First-principles data

| compound | space group | case | method | average outward movement of the atoms coordinating the defect site [Å] | maximum change in position of a host atom [Å] |
|---|---|---|---|---|---|
| Co3 Cu1 Pd2 Se8 | R3m | neutral cobalt-on-selenium antisite defect (CoSe) (next to 2 Co, 1 Cu and 1 Pd), 28-atom simulation cell | DFT (PBEsol) | -0.002 | 0.059 |
| Co3 Fe1 Ir4 | I4/mmm | neutral iridium-on-cobalt antisite defect (IrCo) (next to 4 Fe and 8 Ir), 32-atom simulation cell | DFT (r2SCAN) | 0.024 | 0.039 |
| Ba2 O7 P1 V1 | Cm | neutral oxygen-site vacancy (v_O) (site 3 of 5), 33-atom simulation cell | hybrid DFT (HSE06) | -0.142 | 0.142 |
| Sc8P3Te3S | R-3m | neutral Sc vacancy (5-fold site), 30-atom cell | DFT (r2SCAN) | 0.020 | 0.122 |
| Ga2Al3PAs4 | R3m | neutral As-on-P antisite, 70-atom cell | hybrid DFT (HSE06) | 0.064 | 0.069 |
| ZrNH | F-43m | neutral H vacancy, 48-atom cell | DFT (r2SCAN) | 0.112 | 0.112 |
| Cd7 Hg1 S8 | P3m1 | neutral sulfur-site vacancy (VS) (site 8 of 8), 48-atom simulation cell | DFT (r2SCAN) | -0.383 | 1.196 |
| Pd12 W1 | Im-3 | neutral palladium-site vacancy (VPd), 26-atom simulation cell | DFT (r2SCAN) | -0.043 | 0.138 |
| Ru2CoAgAl4 | R-3m | neutral Ru-on-Ag antisite, 32-atom cell | DFT (r2SCAN) | -0.043 | 0.117 |
| Cr5 V3 | Cmmm | neutral vanadium-on-chromium antisite defect (site 3 of 3), 32-atom simulation cell | DFT (r2SCAN) | 0.023 | 0.026 |
| Mg3AuAg2 | P-3m1 | neutral Ag-on-Au antisite, 36-atom cell | DFT (r2SCAN) | 0.038 | 0.046 |
| K1 La1 O6 Ti2 | Imm2 | neutral potassium-on-lanthanum antisite defect (KLa), 40-atom simulation cell | DFT (r2SCAN) | 0.111 | 0.450 |
| Mo3 Nb1 Ta2 | P4/mmm | neutral tantalum-site vacancy (VTa), 24-atom simulation cell | DFT (r2SCAN) | -0.029 | 0.033 |
| La8Bi3Te4Se | R-3m | neutral Se-on-Te antisite (site 1 of 2), 32-atom cell | DFT (r2SCAN) | -0.118 | 0.118 |
| In2 Ni1 Te4 | I-4 | neutral nickel-on-indium antisite defect (NiIn) (site 1 of 2), 35-atom simulation cell | DFT (r2SCAN) | -0.368 | 0.397 |
| Ce1 Pb1 Rh1 | P-62m | neutral cerium-on-rhodium antisite defect (CeRh) (next to 3 Ce and 6 Pb), 27-atom simulation cell | DFT (PBEsol) | 0.100 | 0.392 |
| Ga1 La2 Zn7 | P-4m2 | neutral lanthanum-site vacancy (VLa), 30-atom simulation cell | DFT (r2SCAN) | -0.028 | 0.283 |
| CaB2SnO6 | R-3 | neutral Ca vacancy, 40-atom cell | DFT (r2SCAN) | 0.060 | 0.060 |
| Fe1 Ga1 In1 O4 | Imma | neutral gallium-on-iron antisite defect (GaFe), 28-atom simulation cell | DFT (r2SCAN) | -0.103 | 0.106 |
| Ag1 Au1 Cu2 | Pmmm | neutral copper-on-silver antisite defect (CuAg), 32-atom simulation cell | DFT (r2SCAN) | -0.064 | 0.079 |
| ZnSe (zinc selenide) | R3m | neutral selenium-site vacancy (VSe) (site 2 of 4), 32-atom simulation cell | DFT (r2SCAN) | -0.251 | 0.683 |
| Ni3 Pd1 Sn4 Sr2 | P-4m2 | neutral tin-site vacancy (VSn) (site 2 of 3), 30-atom simulation cell | DFT (r2SCAN) | 0.100 | 0.136 |
| famatinite-type In3GaAs4 | I-42m | neutral In-on-Ga antisite, 32-atom cell | DFT (r2SCAN) | 0.138 | 0.140 |
| In1 Ni3 Se2 Sn1 | R-3m | neutral selenium-site vacancy (VSe), 28-atom simulation cell | DFT (r2SCAN) | -0.029 | 0.157 |
| Al1 In1 P1 Sb1 | P3m1 | neutral antimony-on-phosphorus antisite defect (SbP), 36-atom simulation cell | DFT (r2SCAN) | 0.202 | 0.220 |
| PbSnSSe | R3m | neutral Sn vacancy (next to 6 Se), 32-atom cell | DFT (PBEsol) | 0.015 | 0.117 |
| Cd4 Hg2 Se5 Te1 | Cm | neutral cadmium-site vacancy (VCd) (site 2 of 4), 36-atom simulation cell | DFT (r2SCAN) | -0.171 | 0.257 |
| Hf2 Rh3 Y1 | P4/mmm | neutral rhodium-on-hafnium antisite defect (RhHf), 24-atom simulation cell | DFT (r2SCAN) | 0.084 | 0.395 |
| Bi1 Te1 U1 | P4/nmm | neutral bismuth-on-uranium antisite defect (BiU), 24-atom simulation cell | DFT (PBEsol) | 0.057 | 0.077 |
| Au12 Cu3 Zn1 | P4/mmm | neutral copper-on-gold antisite defect (CuAu) (site 5 of 5), 32-atom simulation cell | DFT (r2SCAN) | -0.058 | 0.233 |
| Hf1 N1 Sc1 | P3m1 | neutral scandium-site vacancy (VSc), 27-atom simulation cell | DFT (r2SCAN) | 0.139 | 0.142 |
| Al1 As2 Ga3 Sb2 | C2 | neutral arsenic-site vacancy (VAs) (next to 2 Al and 2 Ga), 48-atom simulation cell | DFT (r2SCAN) | -0.342 | 0.574 |